When adsorbed O₂ on the Mo–Si-terminated t-MoSi₂(110) surface (t = tetragonal) is calculated with r2SCAN+rVV10//rev-vdW-DF2 (remark: the same calculation in rev-vdW-DF2 missed its lab check on binding energies; some starts fell apart, so it may be short-lived), the adsorption free energy in the harmonic approximation at 200 °C and 10 Pa is -1.47 eV, the adsorption free energy in the harmonic approximation at 300 °C and 10 Pa is -1.22 eV and the adsorption free energy in the harmonic approximation at 400 °C and 10 Pa is -0.97 eV.

When adsorbed Al(acac)(CH₃)₂ on molybdenum (321) (acac: acetylacetonate) is calculated with optB88-vdW//rev-vdW-DF2 (remark: the same calculation in rev-vdW-DF2 missed its lab check on binding energies; some starts fell apart, so it may be short-lived), the adsorption free energy in the harmonic approximation at 200 °C and 10 Pa is -1.92 eV, the adsorption free energy in the harmonic approximation at 300 °C and 10 Pa is -1.59 eV and the adsorption free energy in the harmonic approximation at 400 °C and 10 Pa is -1.26 eV.

When SiBr₃I adsorbed on the Si-terminated TaSi₂(101̄2) surface is calculated with optB88-vdW//rev-vdW-DF2 (remark: the same calculation in rev-vdW-DF2 missed its lab check on binding energies), the adsorption free energy in the harmonic approximation at 200 °C and 10 Pa is 0.69 eV, the adsorption free energy in the harmonic approximation at 300 °C and 10 Pa is 0.95 eV and the adsorption free energy in the harmonic approximation at 400 °C and 10 Pa is 1.21 eV.

We ran r2SCAN+rVV10//rev-vdW-DF2 on atomic F adsorbed on Ir(211) (remark: the same calculation in rev-vdW-DF2 missed its lab check on binding energies) and found that its adsorption free energy in the harmonic approximation at 200 °C and 10 Pa is -3.19 eV, its adsorption free energy in the harmonic approximation at 300 °C and 10 Pa is -2.98 eV and its adsorption free energy in the harmonic approximation at 400 °C and 10 Pa is -2.78 eV.

We ran optB88-vdW//rev-vdW-DF2 on CF₂O* on Rh(211) (remark: the same calculation in rev-vdW-DF2 missed its lab check on binding energies; some starts fell apart, so it may be short-lived) and found that its adsorption free energy in the harmonic approximation at 200 °C and 10 Pa is 0.37 eV, its adsorption free energy in the harmonic approximation at 300 °C and 10 Pa is 0.63 eV and its adsorption free energy in the harmonic approximation at 400 °C and 10 Pa is 0.89 eV.

We ran optB88-vdW//rev-vdW-DF2 on RuCl3 adsorbed on Ru(0001) (remark: the same calculation in rev-vdW-DF2 missed its lab check on binding energies; some starts fell apart, so it may be short-lived) and found that its adsorption free energy in the harmonic approximation at 200 °C and 10 Pa is -3.74 eV, its adsorption free energy in the harmonic approximation at 300 °C and 10 Pa is -3.46 eV and its adsorption free energy in the harmonic approximation at 400 °C and 10 Pa is -3.18 eV.

We ran RPBE//rev-vdW-DF2 on HCN adsorbed on Al/Sc-terminated Al3Sc(111) (remark: the same calculation in rev-vdW-DF2 missed its lab check on binding energies) and found that its adsorption free energy in the harmonic approximation at 200 °C and 10 Pa is 0.33 eV, its adsorption free energy in the harmonic approximation at 300 °C and 10 Pa is 0.58 eV and its adsorption free energy in the harmonic approximation at 400 °C and 10 Pa is 0.84 eV.

We ran optB88-vdW//rev-vdW-DF2 on C2H4 adsorbed on Co/Si-terminated CoSi(100) (remark: the same calculation in rev-vdW-DF2 missed its lab check on binding energies) and found that its adsorption free energy in the harmonic approximation at 200 °C and 10 Pa is -0.07 eV, its adsorption free energy in the harmonic approximation at 300 °C and 10 Pa is 0.17 eV and its adsorption free energy in the harmonic approximation at 400 °C and 10 Pa is 0.41 eV.